{"formula": "rhombohedral Ca₂Ni₆SnC", "sg": "R3̄m", "case": "+2.4% biaxial strain in the (0001) plane, other dimensions held", "xc": "SevenNet-0 (machine-learned potential)", "energy relative to the unstrained cell [meV/atom]": 10.73, "mean in-plane stress, positive in tension [GPa]": 4.346}
{"formula": "Zr2Co3Ni", "sg": "R-3m", "case": "+1.5% biaxial strain in the (10-10) plane, other dimensions held", "xc": "PET-OMAD-S (machine-learned potential)", "energy relative to the unstrained cell [meV/atom]": 7.603, "mean in-plane stress, positive in tension [GPa]": 5.917}
{"formula": "hexagonal Ti₄InPbN₂", "sg": "P6̄m2", "case": "-3.6% biaxial strain in the (0001) plane, other dimensions held", "xc": "MACE-MPA-0 (machine-learned potential)", "energy relative to the unstrained cell [meV/atom]": 42.79, "mean in-plane stress, positive in tension [GPa]": -13.72}
{"formula": "double perovskite Ba₂YSbO₆", "case": "+2.25% shear strain between [110] and [001]", "xc": "r2SCAN", "energy relative to the unstrained cell [meV/atom]": 1.804, "shear stress [GPa]": 1.725}
{"formula": "α-MoO3", "sg": "Pnma", "case": "-0.8% biaxial strain in the (100) plane", "xc": "rev-vdW-DF2", "energy relative to the unstrained cell [meV/atom]": 1.228, "mean in-plane stress, positive in tension [GPa]": -1.917}
{"formula": "Pb4SnSe2Te3", "sg": "R-3m", "case": "+2.25% biaxial strain in the (0001) plane", "xc": "r2SCAN", "energy relative to the unstrained cell [meV/atom]": 6.525, "mean in-plane stress, positive in tension [GPa]": 1.426}
{"formula": "trigonal Nb₄W₂Mo₃", "sg": "P3̄m1", "case": "-0.5% biaxial strain in the (0001) plane", "xc": "r2SCAN", "energy relative to the unstrained cell [meV/atom]": 0.890, "mean in-plane stress, positive in tension [GPa]": -1.532}
{"formula": "Ge6TeSe3S2", "sg": "P1", "case": "-3% biaxial strain in the (001) plane, other dimensions held", "xc": "PBEsol", "energy relative to the unstrained cell [meV/atom]": 19.60, "mean in-plane stress, positive in tension [GPa]": -4.969}
{"formula": "Ga2Al2NP3", "sg": "Cm", "case": "-1% biaxial strain in the (100) plane", "xc": "PET-OMat-S (machine-learned potential)", "energy relative to the unstrained cell [meV/atom]": 2.413, "mean in-plane stress, positive in tension [GPa]": -2.176}
{"formula": "Mg4SnSiO8", "sg": "P3m1", "case": "-2% uniaxial strain along [1-100]", "xc": "PET-OMAD-S (machine-learned potential)", "energy relative to the unstrained cell [meV/atom]": 1.545, "uniaxial stress, positive in tension [GPa]": -2.403}
{"formula": "monoclinic Cu₂HfSSe₂", "sg": "C2/m", "case": "-1.2% uniaxial strain along [010]", "xc": "BEEF-vdW", "energy relative to the unstrained cell [meV/atom]": 0.873, "uniaxial stress, positive in tension [GPa]": -1.058}
{"formula": "1T-VTe₂", "case": "-3% biaxial strain in the (0001) plane", "xc": "r2SCAN+rVV10", "remark": "doubtful", "energy relative to the unstrained cell [meV/atom]": 8.791, "mean in-plane stress, positive in tension [GPa]": -2.138}
{"formula": "tetragonal FeRuPt₄Ni₄", "sg": "P4mm", "case": "-0.75% biaxial strain in the (110) plane", "xc": "MACE-MPA-0 (machine-learned potential)", "energy relative to the unstrained cell [meV/atom]": 1.390, "mean in-plane stress, positive in tension [GPa]": -2.250}
{"formula": "triclinic Si₆CSn₄Ge", "sg": "P1", "case": "-1% biaxial strain in the (010) plane", "xc": "PET-MAD-S 1.6 (machine-learned potential)", "energy relative to the unstrained cell [meV/atom]": 2.267, "mean in-plane stress, positive in tension [GPa]": -1.601}
{"formula": "tetragonal FeCoNi₂", "sg": "I4/mmm", "case": "-1.2% biaxial strain in the (001) plane", "xc": "PET-OMat-S (machine-learned potential)", "energy relative to the unstrained cell [meV/atom]": 3.007, "mean in-plane stress, positive in tension [GPa]": -3.799}
{"formula": "antiperovskite Ca₃SnO", "sg": "Pm3̄m", "case": "+0.75% biaxial strain in the (110) plane", "xc": "PBEsol", "energy relative to the unstrained cell [meV/atom]": 0.901, "mean in-plane stress, positive in tension [GPa]": 1.031}
{"formula": "monoclinic Cu₂HgZrS₂Te₂", "sg": "C2", "case": "-0.75% uniaxial strain along [001]", "xc": "r2SCAN", "energy relative to the unstrained cell [meV/atom]": 0.144, "uniaxial stress, positive in tension [GPa]": -0.190}
{"formula": "Fe2CrCSn", "sg": "P4/mmm", "case": "-2% biaxial strain in the (001) plane", "xc": "MACE-MPA-0 (machine-learned potential)", "energy relative to the unstrained cell [meV/atom]": 13.07, "mean in-plane stress, positive in tension [GPa]": -9.340}
{"formula": "tetragonal Ba₂MgS₂Br₂", "sg": "I4/mmm", "case": "+3.6% biaxial strain in the (001) plane, other dimensions held", "xc": "r2SCAN+D4", "remark": "doubtful: the reference from which the result counts may be unsound", "energy relative to the unstrained cell [meV/atom]": 18.43}
{"formula": "tetragonal NiAgGa₄", "sg": "P4/mmm", "case": "-2% uniaxial strain along [001]", "xc": "PET-OMat-S (machine-learned potential)", "energy relative to the unstrained cell [meV/atom]": 0.977, "uniaxial stress, positive in tension [GPa]": -0.900}
{"formula": "trigonal Hf₃CoNi₂Si₃", "sg": "P3m1", "case": "+1.5% uniaxial strain along [0001]", "xc": "SevenNet-0 (machine-learned potential)", "energy relative to the unstrained cell [meV/atom]": 0.806, "uniaxial stress, positive in tension [GPa]": 1.070}
{"formula": "rhombohedral CsLaS₂", "sg": "R3̄m", "case": "-0.8% biaxial strain in the (11-20) plane", "xc": "PBEsol", "energy relative to the unstrained cell [meV/atom]": 1.108, "mean in-plane stress, positive in tension [GPa]": -0.660}
{"formula": "tetragonal Tl₃SeO₄F", "sg": "I4/mcm", "case": "+2.4% uniaxial strain along [001]", "xc": "CHGNet 0.3.0 (machine-learned potential)", "energy relative to the unstrained cell [meV/atom]": 0.656, "uniaxial stress, positive in tension [GPa]": 0.507}
{"formula": "anti-CdCl2-type Cs₂O", "case": "+1.5% biaxial strain in the (0001) plane", "xc": "PBEsol", "energy relative to the unstrained cell [meV/atom]": 1.096, "mean in-plane stress, positive in tension [GPa]": 0.389}